Calculated properties

[r²SCAN] Mn-substituted 4H-SiC (P63mc, 6.25% of C atoms replaced, dopant density 3.0×10²¹ cm⁻³), dopants neutral and periodically repeated, site with 4 Si nearest neighbours (hexagonal), cell held at the undoped r2SCAN lattice, Wyckoff site symmetry m, SOC off (remark: not checked against measurements; another form is close in energy, and other methods may prefer it): calculated mean energy of the minority-spin Mn d level in the gap (above the valence band edge) = 1.03 eV, calculated bottom of the minority-spin Mn d level in the gap (above the valence band edge) = -0.29 eV, calculated top of the minority-spin Mn d level in the gap (above the valence band edge) = 1.94 eV, filling of the minority-spin Mn d level in the gap = 100 %, share on Mn of the minority-spin Mn d level in the gap = 63 %